DFT results

orthorhombic ScReMn (Imma, No. 74) / r²SCAN / largest site-resolved magnetic moment: 2.78 Bohr magnetons / J_s: 0.00 T / unsigned degree of spin polarisation at E_F: 0.0 % / min(E_non-FM) − E_FM: -163 meV per magnetic atom
rhombohedral Y₇Sc₂P (R3̄m, No. 166) / r²SCAN / largest site-resolved magnetic moment: 0.56 Bohr magnetons / J_s: 0.00 T / unsigned degree of spin polarisation at E_F: 0.0 % / min(E_non-FM) − E_FM: -10 meV per magnetic atom
hexagonal Lu₆FeSb₂ (P6̄2m, No. 189) / r²SCAN / largest site-resolved magnetic moment: 2.41 Bohr magnetons / J_s: 0.05 T / unsigned degree of spin polarisation at E_F: 58 % / min(E_non-FM) − E_FM: 26 meV per magnetic atom
SrNiO3 (Pm-3m) / r²SCAN / largest site-resolved magnetic moment: 0.82 Bohr magnetons / J_s: 0.25 T / unsigned degree of spin polarisation at E_F: 76 % / min(E_non-FM) − E_FM: 38 meV per magnetic atom
orthorhombic Sc₄CoC₂O (Pmma, No. 51) / r²SCAN / largest site-resolved magnetic moment: 1.70 Bohr magnetons / unsigned degree of spin polarisation at E_F: 28 %
CsMgMn3As3 (Pma2) / r2SCAN+rVV10 / largest site-resolved magnetic moment: 4.01 Bohr magnetons / J_s: 0.00 T / min(E_non-FM) − E_FM: -372 meV per magnetic atom
Co(OH)Cl (P63mc) / r2SCAN+rVV10 / largest site-resolved magnetic moment: 2.55 Bohr magnetons / J_s: 0.00 T / min(E_non-FM) − E_FM: -5 meV per magnetic atom
trigonal Na₄FeO₂F₃ (P3m1, No. 156) / r2SCAN+U / largest site-resolved magnetic moment: 4.04 Bohr magnetons / J_s: 0.00 T / min(E_non-FM) − E_FM: -1 meV per magnetic atom
orthorhombic Co₂AlO₄ (Imma, No. 74) / r2SCAN+U / largest site-resolved magnetic moment: 2.47 Bohr magnetons / J_s: 0.00 T / min(E_non-FM) − E_FM: -14 meV per magnetic atom
monoclinic TlCrF₃ (P2₁/c, No. 14) / r2SCAN+U / largest site-resolved magnetic moment: 3.03 Bohr magnetons / J_s: 0.00 T / min(E_non-FM) − E_FM: -5 meV per magnetic atom
monoclinic Li₁₁Ni₅O₁₆ (Cm, No. 8) / r2SCAN+U (remark: the magnetic order is undecided) / largest site-resolved magnetic moment: 0.67 Bohr magnetons / J_s: 0.00 T / min(E_non-FM) − E_FM: -1 meV per magnetic atom
rhombohedral Li₂UF₇ (R3m, No. 160) / r²SCAN (remark: the magnetic order is undecided) / largest site-resolved magnetic moment: 0.86 Bohr magnetons / J_s: 0.06 T / min(E_non-FM) − E_FM: 0.0 meV per magnetic atom
monoclinic FeVO₃(TeO₃) (Pm, No. 6) / PBE / largest site-resolved magnetic moment: 3.46 Bohr magnetons / J_s: 0.00 T / min(E_non-FM) − E_FM: -28 meV per magnetic atom
cubic Laves phase GdIr₂ / r²SCAN / largest site-resolved magnetic moment: 7.11 Bohr magnetons / J_s: 1.52 T / unsigned degree of spin polarisation at E_F: 14 % / min(E_non-FM) − E_FM: 18 meV per magnetic atom; vs measured: saturation moment per atom 2.3 μB (MgCu2 type, 0 K)
monoclinic Li₃MnBr₂Cl₃ (Pm, No. 6) / r2SCAN+U (remark: the magnetic order is undecided) / largest site-resolved magnetic moment: 4.60 Bohr magnetons / J_s: 0.28 T / min(E_non-FM) − E_FM: 0.0 meV per magnetic atom
orthorhombic UO₂Cl (Cmcm, No. 63) / r²SCAN / largest site-resolved magnetic moment: 0.87 Bohr magnetons / J_s: 0.00 T / min(E_non-FM) − E_FM: -11 meV per magnetic atom